Computed values

NH$_3$ on AlN(10$\bar{1}$0) with full OH coverage of the top Al atoms and full H coverage of the top N atoms (one per atom), non-dissociative adsorption, θ = 1.08 nm⁻²
functional: r2SCAN+rVV10
remark: the surface is metastable, as it has a lower form
shortest hydrogen bond (O-H···N, from the surface's H to the acceptor): 1.91 Å
largest change in N-H bond length on adsorption: 0.009 Å

B solute at the Σ3 (111)[1$\bar{1}$0] STGB in fcc Rh, most stable interstitial segregation site, A = 0.75 nm² per solute atom
functional: r2SCAN meta-GGA
remark: this method missed its lab check
segregation energy from an interstitial site in bulk Rh (negative if bound): 0.01 eV

4H-SiC:Ge (P63mc, [Ge] = 1.0×10²¹ cm⁻³, 2.08% of C sites), ordered neutral k-site dopants, 4 Si neighbors, undoped-host lattice (r2SCAN), site sym. 3m, w/o SOC
functional: LAK on r2SCAN geometries
remark: not checked against measurements; another form is close in energy, and other methods may prefer it
mean energy of the Ge p level in the valence band (above the valence band edge): -0.28 eV
bottom of the Ge p level in the valence band (above the valence band edge): -0.42 eV
top of the Ge p level in the valence band (above the valence band edge): -0.13 eV
filling of the Ge p level in the valence band: 100 %
share on Ge of the Ge p level in the valence band: 27 %

ferroelectric orthorhombic ZrO$_2$, interstitial gold atom, at the chemical-potential limit giving the lowest formation energy, Δμ(Au) = 0 eV (elemental reference)
functional: r2SCAN with HSE06 band edges
remark: a lower state may be missing; the guest may have taken a host atom's site; not checked against measurements
formation energy with Fermi level at valence band top (charge -1): 10.42 eV